DFT results

inverse spinel magnesium gallate (Imma), In on the Ga site (InGa) (4-fold site), 1 of 16 replaced by HSE06+D3(BJ) -> calculated widest band gap in the vicinity of the Fermi level 4.395 eV, calculated energy separation between the highest filled and lowest empty states 4.395 eV